First-principles data

compound & system & functional & remark & electronic reaction energy [eV] & reaction free energy with each gas at 1 bar (200 °C) [eV] & reaction free energy with each gas at 1 bar (300 °C) [eV] & reaction free energy with each gas at 1 bar (400 °C) [eV] \\
\hline
the reaction Rh(CH2CHCH2)(CO)2(g) + 17/2 O3(g) → Rh(s) + 3 CO2(g) + 2 CO(g) + 17/2 O2(g) + 5/2 H2O(g) & - & r2SCAN+rVV10//rev-vdW-DF2 & this method missed its lab check, putting depositions too far uphill & -31.95 & -36.20 & -37.10 & -37.98 \\
MoSi2(s) formation via Mo(CO)6(g) + 2 SiH4(g) → MoSi2(s) + 6 CO(g) + 4 H2(g) & - & rev-vdW-DF2 & this method missed its lab check, putting depositions too far uphill & 3.27 & -1.48 & -2.38 & -3.27 \\
the reaction 3 Al(N(CH3)2)3(g) + Sc(N(CH3)2)3(g) → Al3Sc(s) + 12 CH3NCH2(g) + 6 H2(g) & - & RPBE//rev-vdW-DF2 & this method missed its lab check, putting depositions too far uphill & 12.78 & 0.90 & -1.15 & -3.21 \\
reaction NiCp(NO)(g) + 2 SiH3N(CH3)2(g) → NiSi2(s) + CpH(g) + 2 CH3NCH2(g) + 7/2 H2(g) + NO(g) & - & rev-vdW-DF2 & this method missed its lab check, putting depositions too far uphill & 2.56 & -0.62 & -1.19 & -1.76 \\
reaction W(C$_{6}$H$_{6}$)$_{2}$(g) + 2 SiH$_{3}$N(CH$_{3}$)$_{2}$(g) → WSi$_{2}$(s) + 2 CH$_{3}$NCH$_{2}$(g) + 6 C$_{2}$H$_{2}$(g) + 4 H$_{2}$(g), per W(C$_{6}$H$_{6}$)$_{2}$ consumed & - & rev-vdW-DF2 & this method missed its lab check, putting depositions too far uphill & 13.40 & 5.92 & 4.57 & 3.21 \\
the reaction Ru(cymene)(tmm)(g) + 4 CH3CH(CH3)OH(g) → Ru(s) + 4 CH3C(CH3)O(g) + 7 C2H4(g) & cymene: p-cymene, tmm: trimethylenemethane & RPBE//rev-vdW-DF2 & this method missed its lab check, putting depositions too far uphill & 2.95 & -2.87 & -3.93 & -4.99 \\
reaction Co(tmeda)Cl2(g) + 6 SiHCl3(g) → CoSi(s) + tmeda(g) + 5 SiCl4(g) + 3 H2(g) & tmeda: tetramethylethylenediamine & optB88-vdW//rev-vdW-DF2 & this method missed its lab check, putting depositions too far uphill & -1.57 & -2.36 & -2.48 & -2.60 \\
reaction 15/4 [AlH(CH3)2]2(g) + TiI4(g) → Al3Ti(s) + 4 Al(CH3)2I(g) + 1/2 AlH2(CH3)(g) + 13/2 CH4(g) & - & rev-vdW-DF2 & this method missed its lab check, putting depositions too far uphill & -2.88 & -6.33 & -7.10 & -7.84 \\
overall reaction MoCl$_{5}$(g) + (5/2) CH$_{3}$CH(CH$_{3}$)OH(g) = Mo(s) + (5/2) CH$_{3}$C(CH$_{3}$)O(g) + 5 HCl(g) & - & RPBE//rev-vdW-DF2 & this method missed its lab check, putting depositions too far uphill & 1.96 & -1.40 & -1.98 & -2.55 \\
reaction Ir(acac)(CO)2(g) + 19/2 O3(g) → Ir(s) + 3 CO2(g) + 4 CO(g) + 19/2 O2(g) + 7/2 H2O(g) & acac: acetylacetonate & r2SCAN+rVV10//rev-vdW-DF2 & this method missed its lab check, putting depositions too far uphill & -32.49 & -39.29 & -40.68 & -42.04 \\
reaction TiCl4(g) + 5/2 SiH4(g) → TiSi2(s) + 1/2 SiCl2(g) + 7/2 H2(g) + 3 HCl(g) & - & RPBE//rev-vdW-DF2 & this method missed its lab check, putting depositions too far uphill & 3.06 & 1.00 & 0.61 & 0.20 \\
reaction Co(iPr-dad)2(g) + 2 SiH4(g) → CoSi2(s) + 2 CH3CN(g) + 6 C2H2(g) + 8 H2(g) + 2 NH3(g) & iPr-dad: 1,4-diisopropyl-1,4-diazabutadiene & RPBE//rev-vdW-DF2 & this method missed its lab check, putting depositions too far uphill & 13.32 & 1.02 & -1.17 & -3.38 \\
reaction RhCp(CO)2(g) + SiHCl3(g) + 3/2 H2(g) → RhSi(s) + CpH(g) + 2 CO(g) + 3 HCl(g) & - & r2SCAN+rVV10//rev-vdW-DF2 & this method missed its lab check, putting depositions too far uphill & 2.12 & 0.37 & 0.02 & -0.33 \\
reaction 15/4 Mo3Si(s) + Si3H8(g) → 9/4 Mo5Si3(s) + 4 H2(g) & - & r2SCAN+rVV10//rev-vdW-DF2 & not checked against measurements & -3.02 & -4.50 & -4.78 & -5.05 \\
reaction 3 Ir(CH2CHCH2)(CO)3(g) + 15 SiH2I2(g) → Ir3Si5(s) + 10 SiHI3(g) + 3 CH3CHCH2(g) + 9 CO(g) + 17/2 H2(g) & - & r2SCAN+rVV10//rev-vdW-DF2 & this method missed its lab check, putting depositions too far uphill & -1.66 & -9.13 & -10.57 & -12.01 \\
reaction 2 Ni(acac)2(g) + SiHCl3(g) + 15 H2(g) → Ni2Si(s) + 10 C2H4(g) + 3 HCl(g) + 8 H2O(g) & acac: acetylacetonate & optB88-vdW//rev-vdW-DF2 & this method missed its lab check, putting depositions too far uphill & 2.49 & -0.02 & -0.88 & -1.68 \\
reaction Ti(CH3CH(CH3)O)4(g) + Al(CH3CH(CH2)CH3)3(g) → TiAl(s) + 47/16 CH3C(CH2)CH3(g) + 15/4 CH3CH(CH3)OH(g) + 1/4 CH3CHCH2(g) + 1/4 CO(g) & - & r2SCAN+rVV10//rev-vdW-DF2 & this method missed its lab check, putting depositions too far uphill & 6.58 & 2.44 & 1.63 & 0.84 \\